Calculated properties

Formula; Space group; Case; Theory; Result
Hf₂YN₃; P3̄m1, No. 164; compare: mixture; PBEsol against the same mixture relaxed again; energy in PBEsol above the mixture of its competing phases 8 meV per atom
rock-salt BaSe; Fm-3m; (100) surface; r²SCAN+rVV10; surface energy 0.44 J/m2
MgAs2O6; P-31m; -; AFQMC on cohesion (against r²SCAN); correction by AFQMC to the cohesive energy 0.05 eV per atom
Au₃Bi₄O₁₂; Im3̄, No. 204; -; r²SCAN; "shear modulus 54 GPa; Young's modulus 144 GPa"